First-principles data

1. gaseous Pd(MeCp)(allyl)⁺, doublet, cation of: (allyl)(methylcyclopentadienyl)palladium: ωB97X-D3(BJ) Hirshfeld charge on the Pd atom 0.70 e, Hirshfeld charge on the methylcyclopentadienyl ligand 0.20 e, Hirshfeld charge on the allyl ligand 0.10 e, Hirshfeld spin population on the Pd atom 0.29, Hirshfeld spin population on the methylcyclopentadienyl ligand 0.67, Hirshfeld spin population on the allyl ligand 0.04